crystal; symmetry; case; method; remark; result
[BiF₅]²⁻(aq); -; square pyramidal, singlet; B3LYP-D4/C-PCM with 12 explicit outer waters; -; "mean bond length from Bi to F 2.242 Å; number of hydrogen bonds donated to the outer waters 0.00; number of hydrogen bonds accepted from the outer waters 9"
a-InGaZnO₄; -; "O atom (bonded to 1 In, 1 Ga and 2 Zn; 3.61 Å from the defect) at interstitial H (charge +1; as a hydroxyl; nearest metals Ga at 2.4 Å, In at 2.6 Å, Ga at 2.8 Å, Ga at 2.9 Å and Zn at 3.0 Å)"; HSE06 on r²SCAN geometries; "such values missed their lab check; a learned potential made the glass; includes a lasting rearrangement of the glass"; quadrupole coupling C_Q of ¹⁷O 2.47 MHz
Cl⁻ + PbO⁺ ion-pair channel of gas-phase PbOCl under electron impact; -; -; CCSD(T)//ωB97X-D3(BJ); not checked against measurements; thermochemical threshold energy at 0 K 7.47 eV
cubic Pt (platinum); #225; solute element Cu at the (111)-oriented free surface, copper adatom in a threefold fcc hollow of the terrace, coverage of one atom per 8.3 Å of step, on unreconstructed vicinal (332) with terraces of width 12.8 Å and close-packed B steps exposing triangular microfacets; PBEsol; converged only to about 0.04 eV; change in the work function from the clean surface's -0.52 eV
splitting of chemisorbed SiBr₃CH₃ into adsorbed SiBr₂CH₃ and a bromine adatom on Si-terminated NbSi₂(101̄2); -; -; harmonic transition-state theory on rev-vdW-DF2; "this method missed its lab check on barriers; the surface itself rearranges"; "log10 of the forward rate constant in s⁻¹ (200 °C) 8.7; log10 of the forward rate constant in s⁻¹ (300 °C) 9.4; log10 of the forward rate constant in s⁻¹ (400 °C) 9.9; log10 of the backward rate constant in s⁻¹ (300 °C, per site at unit coverages) -2.0; log10 of the reaction probability per collision from the gas (300 °C) -3.7"
hexagonal SiC (carborundum); #186; Si vacancy at the Si core of the Frank partial of vacancy type, polytype 4H, Burgers vector b = 1/4[0001], line sense ⟨11-20⟩, fault lying in (0001), best core structure located, defects 12.3 Å apart along the core; r2SCAN; "not checked against measurements; a neighbour fills the vacancy at the core or in the bulk"; "transition level above the bulk valence band (+2/+1, at the core) 0.81 eV; transition level above the bulk valence band (+1/0, at the core) 1.31 eV; transition level above the bulk valence band (0/-1, at the core) 1.55 eV; transition level above the bulk valence band (+2/+1, in the bulk) 0.93 eV; transition level above the bulk valence band (+1/-1, in the bulk) 1.42 eV; transition level above the bulk valence band (-1/-2, in the bulk) 2.01 eV"
monoclinic ZrO2; P21/c; C on O's site next to Mg on Zr's site, charge +2, on the O site with 3 Zr at 2.05 to 2.16 Å, atom: Mg with 6 O at 1.96 to 2.45 Å and 1 C at 2.35 Å, part of the defect; r²SCAN ΔSCF; "such values missed their lab check, which had only other elements; the frozen core may make Mg's shifts 10 to 20% too large"; "core-level Mg 2p binding-energy shift (relative to Mg on Zr's site at charge -2) 0.94 eV; initial-state part of the Mg 2p shift (relative to Mg on Zr's site at charge -2) 1.04 eV; final-state (screening) part of the Mg 2p shift (relative to Mg on Zr's site at charge -2) -0.10 eV"
SiH₃CH₃* → SiH₂CH₃* + H* on Ru/Si-terminated RuSi(110) with the CsCl structure; -; -; harmonic transition-state theory on r²SCAN+rVV10//rev-vdW-DF2; "the same calculation in rev-vdW-DF2 missed its lab check on barriers; it probably has a faster way to split"; "log10 of the forward rate constant in s⁻¹ (200 °C) 9.1; log10 of the forward rate constant in s⁻¹ (300 °C) 9.9; log10 of the forward rate constant in s⁻¹ (400 °C) 10.4; log10 of the backward rate constant in s⁻¹ (300 °C, per site at unit coverages) 9.9; log10 of the reaction probability per collision from the gas (300 °C) 0.0"
wurtzite zinc monoxide; #186; Nᵢ center, charge +1, Cs symmetry, local vibrational mode: the 2nd highest of 2, mostly of atoms other than the defect's N, in a phonon gap; r2SCAN; its lab check passed, but had no case like this; "harmonic wavenumber 348 cm-1; harmonic wavenumber (¹⁸O in place of ¹⁶O at an O 1.26 Å from the defect's N) 332 cm-1"
F⁻ + WFCl₂⁺ ion-pair channel of gas-phase WF₂Cl₂ under electron impact; -; -; ωB97M-V//ωB97X-D3(BJ); "not checked against measurements; a ground state's spin is unsure"; thermochemical threshold energy at 0 K 10.03 eV
cubic Ge (germanium); #227; (111)[112̄] shear at a constant hydrostatic pressure of 4 GPa, other stress components relaxed, stress and strain relative to the hydrostatic state; PBEsol; -; "true shear stress (at 1.4% shear strain) 0.60 GPa; true shear stress (at 3.5% shear strain) 1.43 GPa; true shear stress (at 7% shear strain) 2.61 GPa; true shear stress (at 10.5% shear strain) 3.47 GPa; true shear stress (at 14% shear strain) 3.98 GPa; true shear stress (at 17.5% shear strain) 4.35 GPa"
amorphous Si₃N₄ surface with 4.3 NH₂ nm⁻² and 4.3 NH nm⁻²; -; "reaction C2H3O2* + H2 → AcOH + H* at a full inhibitor layer of acetic acid (bound by AcOH + NH2* → C2H3O2* + NH3; 4.3 per nm²), 10 Pa gas pressure, 1.16 nm² cell"; transition-state theory on ωB97M-V//r²SCAN+rVV10; "r2SCAN+rVV10 missed its lab check on layers' densities and losses; its edge-sharing tetrahedra may be unusually reactive; one patch of a glass that a learned potential made; the loss may only thin the layer; the slab has a lower form"; "log10 of the net rate per site in s⁻¹, ignoring competing reactions (150 °C) -24.3; log10 of the net rate per site in s⁻¹, ignoring competing reactions (250 °C) -19.3; log10 of the net rate per site in s⁻¹, ignoring competing reactions (350 °C) -16.0; log10 of the net rate per site in s⁻¹, ignoring competing reactions (450 °C) -13.5"
gallium-doped Si₃Ge (P-4m2) containing 7.5×10²⁰ cm⁻³ of substitutional Ga_Ge (6.25% of that sublattice); -; ordered alloy, periodic dopants in charge state q = 0, undoped lattice parameters from r2SCAN; r2SCAN; not checked against measurements; "mean linear lattice strain if the cell were freed 0.011 %; lattice strain along c if the cell were freed 0.079 %; lattice strain perpendicular to c if the cell were freed -0.023 %; linear lattice strain per dopant density 0.15 Å³; calculated change in the band gap from the dopants' lattice strain alone -0.004 eV"
cubic Al (aluminium); #225; Ru_Al at the ISF on the (111) plane; PBEsol on rescaled r²SCAN geometries (VASP); "not checked against measurements; the reference site may not be converged"; "segregation energy (on the site nearest the fault plane, negative if bound) 0.108 eV; segregation energy (on the lowest site near the fault, negative if bound) -0.085 eV"
bare W(110) surface; -; ordered monolayer of the phosphonic acid C12H24F3O3P (R-PO(OH)2 → RPO3H* + ½ H2, R = 12,12,12-trifluorododecyl), surface density 4.04 molecules per nm², 2 in each cell; rev-vdW-DF2; -; "number of gauche bonds in the tails 0 per cell; mean number of bonds to the surface 3 per molecule; mean bond length from the molecule's O to the surface's W 2.29 Å"
zinc blende gallium monophosphide; #216; C_Ga center; DD-RSH-CAM; this method missed its lab check on levels; "zero phonon line (hole capture at charge 0) 1.23 eV; relaxation energy (hole capture at charge 0) 0.81 eV; mean phonon energy (hole capture at charge 0) 19 meV; lower bound on the Huang Rhys factor (hole capture at charge 0) 43.4; classical barrier to nonradiative capture (hole capture at charge 0) 0.06 eV"
α-cristobalite SiO₂(101) slab bearing 4.9 single silanols (≡Si-OH) per square nanometer of surface; -; band of the O-H stretch of weakly hydrogen-bonded OH bonded to Hf and Si (one mode per cell) at the reacting site after the step Hf-O-H* + ZrCl4 → Hf-O-ZrCl3* + HCl (earlier: HfCl4 binds at O-H and loses Cl as HCl, then H2O replaces the grafted group's Cl with OH, releasing HCl (three times)), 1.6 nm² surface cell; r²SCAN+rVV10; "not checked against measurements; the product may have lower forms"; infrared intensity (per cell, field normal to the surface) 0.8 km/mol
an adlayer of CH3 on Hf/N-terminated HfN(100); -; 1.03 nm² cell; rev-vdW-DF2; "not checked against measurements; the surface itself rearranges; at best metastable in rev-vdW-DF2; a forced packing, past saturation; the program warned about an electronic state"; mean adsorption energy per adsorbate (negative if bound) (13.6 per nm²) -1.02 eV
aqueous-phase Si–C bond cleavage by H2O in a Si(CH₃)₂(OH)-CH₃ cluster model of low-k organosilicate glass; -; 3 further explicit waters, in pure water, dissociative path; PBE0-D3(BJ)/SMD//B3LYP-D4; "this method missed its lab check; no saddle was found, so a constrained structure stands in for it"; Gibbs energy of the second transition state relative to the separated reactants (Si-O forms and 3 H transfers, 25 °C) 118.6 kJ/mol
reaction 1/2 [Cu(iPr-amd)]2(g) + 25/6 [AlH(CH3)2]2(g) → CuAl2(s) + 1/3 Al(iPr-amd)(CH3)2(g) + 2/3 AlH2(iPr-amd)(g) + 16/3 Al(CH3)3(g) + 7/2 H2(g); -; iPr-amd: N,N'-diisopropylacetamidinate; rev-vdW-DF2; this method missed its lab check, putting depositions too far uphill; "electronic reaction energy 0.73 eV; reaction free energy with each gas at 1 bar (200 °C) -3.25 eV; reaction free energy with each gas at 1 bar (300 °C) -4.00 eV; reaction free energy with each gas at 1 bar (400 °C) -4.76 eV"
the aqueous cleavage of the Si-O bond of Si(OH)2-O in the ring Si(OH)2O(SiH2O) (a cluster model of strained SiO2) by water; -; 3 further explicit waters, in pure water, associative path; ωB97M-V/SMD//B3LYP-D4; this method missed its lab check; "Gibbs energy of the reactant complex relative to the separated reactants (25 °C) 9.3 kJ/mol; Gibbs energy of the first transition state relative to the separated reactants (Si-O forms, 25 °C) 20.6 kJ/mol; Gibbs energy of the first intermediate relative to the separated reactants (adduct, 25 °C) 3.2 kJ/mol; Gibbs energy of the second intermediate relative to the separated reactants (adduct, 25 °C) 20.7 kJ/mol; Gibbs energy of the third transition state relative to the separated reactants (Si-O breaks, 25 °C) 31.3 kJ/mol; Gibbs energy of the product complex relative to the separated reactants (25 °C) -87.1 kJ/mol"
aqueous TiF₃-OTi(OH)₃ + HF₂⁻ reaction (Ti–O cleavage, TiO₂ cluster model); -; plus 3 explicit H2O, etchant conc. 1 M, route beginning with attachment of the incoming group to the metal; ωB97M-V/SMD//B3LYP-D4; "this method missed its lab check; the metal has fewer neighbors than in many solids, so may react far more easily than its film; the metal may hold too few waters; ωB97M-V's barriers on metals are below measured ones; forms with a further bridge, which can be much lower, were left out"; "Gibbs energy barrier at 25 °C (largest rise from the reactants or any minimum reached first) 44.4 kJ/mol; log10 of the Eyring rate per bond in s⁻¹ (25 °C, 1 mol/L of etchant) 5.0"
gas-phase reaction SiHMe(OEt)2 → SiH(OEt)2 + Me; -; -; a collision-limit estimate on ωB97M(2)//PBE0-D3(BJ); not checked against measurements; "log10 of an upper bound on the high-pressure rate constant in s⁻¹ (200 °C) -25.6; log10 of an upper bound on the high-pressure rate constant in s⁻¹ (300 °C) -17.8; log10 of an upper bound on the high-pressure rate constant in s⁻¹ (400 °C) -12.4"
Σ19 (331) symmetric tilt boundary about [11̄0] in RhAl with the CsCl structure; -; -; r2SCAN; -; radius of the largest interstitial hole, to the nearest nucleus 2.16 Å
otherwise H-terminated Si(110); -; band of the Si-H stretch of SiH bonded to three Si (3 modes per cell) at the reacting site before the step SiH2Cl* → SiH* + HCl(g) (at two bonded surface atoms (Si-SiH2Cl and Si-H)), 1.3 nm² surface cell; PBEsol; -; mean length of the stretching bonds 1.509 Å
HfSiO₄ (amorphous); -; reaction Hf-O + NH3 → Hf-NH2 + H-O of one molecule with one Hf-O bond, before the molecule arrives at one representative 2.16 Å Hf–O bond, attacked Hf coordinated by 7 O, leaving O by 3 Hf at 90° and 147° to that bond; r²SCAN+rVV10; a learned potential made the glass; "Bader charge of the attacked Hf 2.64 e; Bader charge of the leaving O -1.32 e"
the reaction Mo(CH2CHCH2)(Cp)* → Mo(CH2CHCH2)* + (Cp)* on Mo(111); -; -; rev-vdW-DF2; this method puts whole depositions too far uphill; reaction energy (each species adsorbed separately) -0.33 eV
an isolated pair of neutral Sc and Tc atoms; -; lowest electronic state found, the interaction energy over the bare nuclei's repulsion; scalar-relativistic r²SCAN; "not checked against measurements; r2SCAN's free Tc atom has a configuration that isn't the lowest in CCSD(T)"; "screening function (1.5 Å apart) 0.000432; screening function (1.6 Å apart) 5.81e-05; screening function (1.8 Å apart) -0.000338; screening function (2 Å apart) -0.000479"
adsorbate-free α-Al₂O₃(0001); -; ordered monolayer of the alcohol C4H10O (R-OH → RO* + H*, R = butyl, H* on a surface anion), surface density 3.41 molecules per nm², 2 in each cell; optB88-vdW on rev-vdW-DF2 geometries; "this kind of calculation missed its lab check; such changes were mostly too negative; protons moved, so the layer isn't quite the equation's product; a surface atom has sunk, which raises the work function, and another form may be as low"; change in work function on coating (the step in the vacuum level, with no band bending) -0.34 eV
splitting of chemisorbed TaF₂ into adsorbed TaF and a fluorine adatom on Si-terminated TaSi₂(101̄2); -; -; RPBE//rev-vdW-DF2; -; activation barrier from the adsorbed reactant 0.21 eV
orthorhombic Hf0.5Zr0.5O2(100) on amorphous SiO2; -; "O atom (bonded to 2 Si at 1.60 to 1.61 Å with an angle of 131°; 4.4 Å from the defect's centre; 2.0 Å into the amorphous SiO2 from the interface) at an O vacancy (charge +2; 0.7 Å into the amorphous SiO2 from the interface) in a stack"; PBEsol ΔSCF on HSE06 geometries; "atoms' shifts narrowly missed their lab check; one small model of the interface; the alloy is an ordered stand-in; atoms move off their sites"; final-state (screening) part of the O 1s shift (relative to the same atom without the defect) 0.89 eV
a Ga dangling bond (backed by three N) near the interface of HfO2 on GaN(0001); -; 0.7 Å into the GaN from interface 1, the Ga face, (0001), of GaN against HfO2, total charge 0, reaction: Ga• + H2 → Ga-H + H; RPBE; "one path at one site in one model; the end was held apart, and is no minimum; the released atom ends up bonded, not free; a doubtful saddle; no saddle lies above both ends; not checked against measurements"; reverse barrier 0.00 eV